## ZrTi4Se10 in P-3m1, at 1 GPa
HISS results
remark: doubtful
calculated min. direct gap: 0.970 eV

## CoPt7 in Fm-3m, -2% biaxial strain in the (001) plane
r2SCAN+SOC results
calculated energy gap: 0.0 eV

## Zr3Pt2NiGe3 in P3m1, +0.5% biaxial strain in the (11-20) plane
DSH+SOC results
calculated energy gap: 0.8 eV

## CaTiCl5 in C2/c
r2SCAN results
V/N: 27 Å3/atom

## HfCo4Al5 in P4/mmm
LDA results
remark: doubtful: it includes the strain energy of another functional's geometry
formation energy: -0.6 eV/atom

## RbSc5Te4Se4 in Cm, +3.6% biaxial strain in the (001) plane
PBEsol results
V/N: 29 Å3/atom

## Hf2Ni2AlAs in I-42d, +2% uniaxial strain along [001]
r2SCAN results
remark: doubtful
electron effective mass m*: 0.54 m_e

## B2 TiCo
EAM (force field) results
V/N: 14 Å3/atom

## CuS2C2O6H6 in P-1
r2SCAN results
remark: doubtful: it includes the strain energy of another functional's geometry
formation energy: -0.8 eV/atom

## ZrNi8 in I4/mmm, spins ferromagnetic
r2SCAN results
formation energy: -0.1 eV/atom

## SnGe3 in P3m1
PBEsol results
calculated energy gap: 0.0 eV

## LiMnSb in P4/nmm
HSE06 results
remark: not the ground state; doubtful: it includes the strain energy of another functional's geometry
formation energy: -0.4 eV/atom

## Zr3HfCN3 in P4/mmm
MS-PBEl results
N(E) within ~0.2 eV of EF: 0.277 states/eV per atom

## Ca2N2Br in C2/c, -1% biaxial strain in the (010) plane
r2SCAN results
energy difference ΔE with respect to the unstrained lattice: 1.360 meV atom⁻¹
mean biaxial stress (tension positive): -1.071 GPa

## TiNb5C3 in R3
PET-OMat-S (machine-learned potential) results
bulk modulus B0: 200 GPa

## Cu3In2 in Cmce
LDA results
N(E) within ~0.2 eV of EF: 0.323 states/eV per atom